Simulation summary

r2SCAN+rVV10 predicts that a free-standing (001) film of 6 cation layers cut from polar orthorhombic (Pca21) HfO2 (polar axis c, 1×2 cell, with 1 × (F⁻ added on the positive face and O replaced by F on the negative face) per 52 Å² cell) (remark: not checked against measurements) has a polar displacement in the film's middle as a share of the bulk's (along the bulk's direction) of 56 %, a polar displacement of the cations relative to the anions in the film's middle (in-plane magnitude) of 0.062 Å and a polar displacement of the cations relative to the anions in the film's middle (toward the positive face) of 0.162 Å.